r²SCAN predicts that Ca2Pd2Pt in Immm has an absorption of a small sphere in water (400 to 700 nm) of 16 μm²/μm³ and an absorption of a small sphere in water (700 to 1350 nm) of 6.7 μm²/μm³.